Simulation summary

Calculations on GaRe3N6 [P6322] with r²SCAN yield a mean atomic volume of 10.8 Å³ per atom.

With DD-RSH-CAM with spin-orbit coupling, we obtain for Rb2ZnSiH6 [P63mc] a calculated excess of the smallest direct bandgap over the fundamental bandgap at the DD-RSH-CAM level of 0.08 eV.

Calculations on Zr5NiSb3 [P63/mcm] with r²SCAN yield a density ρ of 7.86 g/cc, a decomposition energy (negative if stable) of -38 meV per atom, an E_coh of 5.32 eV atom⁻¹ and a density of states at the Fermi level of 0.68 per eV per atom.

With r²SCAN, we obtain for the Li8Th3HfTe12 (100) surface [C2] a γ_surf of 0.60 J/m².

Calculations on YBi2ScO8 [P2/c] with r²SCAN+rVV10 yield a mean atomic volume of 12.7 Å³ per atom.

Calculations on LiBiO3 [C2/m] with HSE06 yield a calculated minimum vertical gap between the valence and conduction bands of 2.85 eV and a density ρ of 6.83 g/cc. When LiBiO3 (Pccn) is measured, the band gap is 1.63 eV.

With HSE06, we obtain for ZnIn10Al8SiP20 [P1] a calculated SOC-corrected band gap of 2.20 eV.

With r²SCAN, we obtain for TlCu4Mg7Al4Se16 [P2] a formation energy per atom of -1.00 eV atom⁻¹.